Simulation summary

With PBEsol+SOC, we obtain for tetragonal UNi₂Ge₂ (I4/mmm, No. 139) (biaxially strained by +3% in the (100) plane) a D(E) averaged from about 0.4 eV below to about 0.4 eV above EF of 1.548 states/eV per atom, a largest local magnetic moment (spin contribution) of 1.535 μ_B and a magnitude of the largest atomic orbital magnetic moment of 2.373 μ_B.
With GLLB-SC, we obtain for α-krypton(II) fluoride (remark: doubtful: the differences between the cells may be largely numerical noise or rounding) an average electron effective mass of 3.09 m_e.
Calculations on rhombohedral BiZnPTe (R3̄m, No. 166) (biaxially strained by -0.5% in the (0001) plane) with HSE06+D3 yield a calculated minimum direct band gap of 1.035 eV.
Calculations on YInC3N6 (Cm) with DD-PBE0 yield a calculated band gap of 3.2 eV.